DFT results

We ran PW91 on Cd2SSe [C2/m] and found that its formation energy is -0.59 eV per atom.
When cubic HgF2 [Fm-3m, No. 225] is calculated with DFT-LDA, the computed band gap is 0.68 eV.